Computed values

* bare TiN(100), reaction [C4H9S]* + Y(MeCp)3 → MeCp* + [C4H9S]Y(MeCp)2 (Y(MeCp)3 = tris(methylcyclopentadienyl)yttrium) at a full inhibitor layer of butanethiol (bound by BuSH → C4H9S* + ½ H2; 5.6 per nm²), less one molecule per cell,, 1.78 nm² cell: rev-vdW-DF2//r2SCAN+rVV10 (remark: not checked against measurements; from a constrained structure, not a true saddle; the reference layer relaxed to a lower form) transition-state energy (relative to the separated reactants) 4.06 eV
* pristine Ru(0001), reaction HfCl4 → HfCl3* + Cl* at a full inhibitor layer of CF3C2H4SH (bound by CF3C2H4SH → C3H4SF3* + ½ H2; 5.7 per nm²), less one molecule per cell,, surface cell area 1.57 nm²: rev-vdW-DF2//r2SCAN+rVV10 (remark: not checked against measurements; the inhibitors move aside, over an unknown barrier; the reference layer relaxed to a lower form; the top may be a constrained point on the way into the layer) transition-state energy (relative to the separated reactants) 0.88 eV, shift of the transition-state energy by the inhibitor (inhibited less uninhibited surface, each at its best site) 3.21 eV
* a-Si3N4 with 4.3 NH2/nm² and 4.3 NH/nm², reaction [C2H5S2]* + Ru(tmm)(CO)3 → [C2H5S2]Ru(tmm)(CO)2* + CO (Ru(tmm)(CO)3 = tricarbonyl(trimethylenemethane)ruthenium) at a full inhibitor layer of 1,2-ethanedithiol (bound by ethanedithiol + NH2* → C2H5S2* + NH3; 3.4 per nm²), less one molecule per cell,, surface cell area 1.16 nm²: r2SCAN+rVV10 (remark: not checked against measurements; an unconfirmed saddle; its edge-sharing tetrahedra may be unusually reactive; one patch of a glass that a learned potential made; the reference layer relaxed to a lower form; the slab has a lower form) transition-state energy (relative to the separated reactants) 1.16 eV
* chlorinated monoclinic HfO2(-111) surface with 2.3 terminal and 6.9 bridging Cl atoms per nm², tetrakis(dimethylamido)hafnium adsorbed, surface cell area 1.31 nm²: r2SCAN+rVV10 (remark: not checked against measurements; includes the strain of a crowded layer) molecular adsorption energy (negative if bound) -0.73 eV
* (101) face of α-cristobalite (SiO2) bearing 4.9 single silanol groups per square nanometer, reaction O-H* + Ru(PhEt)(Et-chd) → O-Ru(Et-chd)(PhEt·H)* (Ru(PhEt)(Et-chd) = (1-ethyl-1,4-cyclohexadiene)(ethylbenzene)ruthenium), in-plane cell area 1.63 nm², pressure of the gas 10 Pa: transition-state theory on ωB97M-V//r2SCAN+rVV10 (remark: r2SCAN+rVV10 missed its lab check on sticking probabilities; a lower path may exist; with estimated vibrations) log10 of the rate constant of the reaction from the adsorbed state in s⁻¹ (250 °C) -8.4
* (2×1) oxygen-covered W(110) surface (½ ML in threefold sites), reaction Hf(NMe2)4 → Hf(NMe2)3* + NMe2* (Hf(NMe2)4 = tetrakis(dimethylamido)hafnium) at a full inhibitor layer of (dimethylamino)trimethylsilane (bound by SiMe3(NMe2) → SiC3H9* + C2H6N*; 1.2 per nm²), surface cell area 1.70 nm²: optB88-vdW//r2SCAN+rVV10 (remark: not checked against measurements) reaction energy (from the separated reactants to the adsorbed products) -0.55 eV
* bare Ta(110), reaction Hf(NMe2)4 → C8H23HfN4* + H* (by C-H scission; Hf(NMe2)4 = tetrakis(dimethylamido)hafnium), 1.23 nm² cell, gas at 10 Pa: transition-state theory on optB88-vdW//r2SCAN+rVV10 (remark: r2SCAN+rVV10 missed its lab check on sticking probabilities) log10 of the net rate per site in s⁻¹, ignoring competing reactions (150 °C) 4.1, log10 of the net rate per site in s⁻¹, ignoring competing reactions (250 °C) 4.1, log10 of the net rate per site in s⁻¹, ignoring competing reactions (350 °C) 4.0, log10 of the net rate per site in s⁻¹, ignoring competing reactions (450 °C) 4.0
* bare Cu(111), HfCl4 adsorbed on a full inhibitor layer of phenylphosphonic acid (bound by PhPO3H2 → PC6H6O3* + ½ H2; 4.7 per nm²), 1.48 nm² cell: transition-state theory on optB88-vdW//r2SCAN+rVV10 (remark: not checked against measurements; with estimated vibrations) log10 of the rate constant of molecular desorption in s⁻¹ (150 °C) 11.7, log10 of the rate constant of molecular desorption in s⁻¹ (250 °C) 12.6
* a-Al2O3 with an OH site density of 7.2 sites/nm², reaction ZnEt2 → ZnEt* + Et* (ZnEt2 = diethylzinc), surface cell area 1.11 nm²: rev-vdW-DF2//r2SCAN+rVV10 (remark: r2SCAN+rVV10 missed its lab check on barriers; an approximate top, which may be no true saddle; one patch of a glass that a learned potential made; other bonds change too; the slab has a lower form) activation barrier (from the adsorbed state) 1.12 eV, transition-state energy (relative to the separated reactants) 0.27 eV
* Si0.5Ge0.5(100) with OH on each dimer's Si and H on its Ge, on alternate sides of the row, reaction Ru(EtCp)2 → Ru(EtCp)* + EtCp* (with further changes of bonds, opening one of the surface's Si-Ge bonds; Ru(EtCp)2 = bis(ethylcyclopentadienyl)ruthenium), surface cell area 1.22 nm²: optB88-vdW//r2SCAN+rVV10 (remark: not checked against measurements; one random arrangement of the alloy) reaction energy (from the separated reactants to the adsorbed products) 0.34 eV
* (2×1) oxygen-covered Mo(110) surface (½ ML in threefold sites), reaction RuCp2 → Ru(C5H5)* + C5H5* (RuCp2 = bis(cyclopentadienyl)ruthenium), surface cell area 1.12 nm²: rev-vdW-DF2//r2SCAN+rVV10 (remark: r2SCAN+rVV10 missed its lab check on barriers; a higher saddle may lie on the way) activation barrier (from the adsorbed state) 1.20 eV, transition-state energy (relative to the separated reactants) 0.53 eV
* disordered RuO2/Ru(0001) with 3.8 OH nm⁻², a stand-in for ruthenium's native oxide, bis(cyclopentadienyl)dimethylhafnium adsorbed, surface cell area 1.57 nm²: rev-vdW-DF2//r2SCAN+rVV10 (remark: not checked against measurements; a lower, reacted state exists; its electronic state is in doubt; one patch of a glass that a learned potential made) molecular adsorption energy (negative if bound) -1.30 eV